Simulation summary

TaWGe (P4/nmm, No. 129) by r²SCAN+SOC -> density of states within about 0.2 eV of the Fermi level 0.625 states/eV per atom